Computed values

crystal; space group; case; functional; theoretical E_g (direct) [eV]; expt.
wurtzite zinc monosulfide; P6₃mc; biaxially strained by +0.75% in the (0001) plane; PBE0@PBE; 4.203; unstrained ZnS (2H, P63mc): band gap = 3.91 eV (2 K, gap at Gamma)